compound; space group; theory; mean atomic volume [Å^3/atom]
TiPdPtCu; I-4m2; DFT (r2SCAN); 14